{"compound": "bare TiN(100)", "system": "reaction TaCl5 → TaCl4* + Cl* (dissociative adsorption), 1.16 nm² cell", "method": "r2SCAN+rVV10", "ΔZPE‡ (transition state minus adsorbed state) [eV]": -0.01, "zero-point vibrational contribution to the energy of the activated complex, relative to the separated reactants [eV]": 0.04, "ZPE correction to the adsorption energy of the unreacted adsorbed state [eV]": 0.05, "zero-point vibrational contribution to the energy of reaction, with the separated reactants as the zero of energy and the product as the final state [eV]": 0.04}
{"compound": "N occupying the oxygen site in amorphous 1:2:1 In-Ga-Zn oxide", "system": "in place of an O atom that had two Ga neighbors at 1.82 and 1.87 Å and one In neighbor at 2.08 Å", "method": "DD-PBE0", "remark": "a learned potential made the glass; not checked against measurements, and a related check on crystals missed; a single hole may be bound too weakly; one site in one model; includes a lasting rearrangement of the glass", "(+1/0) defect level below the bottom of the conduction band [eV]": 1.78, "(+1/0) defect level above the top of the valence band [eV]": 2.03}
{"compound": "Rh", "space_group": "Fm-3m", "system": "adsorbed atomic C on the (111) surface, unreconstructed, with the B step (close-packed, with a triangular microfacet), on the vicinal (332) surface with terraces 12.3 Å wide, one C per 8.0 Å of step, with C at the step, bonded to 1 Rh of the step's edge, 1 Rh of the terrace and 2 Rh of the step's foot", "method": "GGA-PBEsol", "height h above the ideal (unrelaxed) step edge [Å]": -0.99, "lateral distance from the unrelaxed step edge (positive towards the lower terrace) [Å]": 1.57, "shortest carbon-rhodium distance [Å]": 1.92}
{"compound": "polar orthorhombic (Pca21) ZrO₂ with Ho on 6.25% of the cation sites and compensating vacancies on 1.56% of the O sites", "system": "at zero stress, single quasirandom Zr₃₀Ho₂O₆₃ supercell without domain walls, tensor axes: 1 long axis, 3 along P (P = 0 in fluorite)", "method": "HSE", "remark": "not checked against measurements", "elastic tensor component C11 [GPa]": 334, "elastic tensor component C22 [GPa]": 387, "elastic tensor component C33 [GPa]": 386, "elastic tensor component C23 [GPa]": 128, "elastic tensor component C13 [GPa]": 101, "elastic tensor component C12 [GPa]": 132}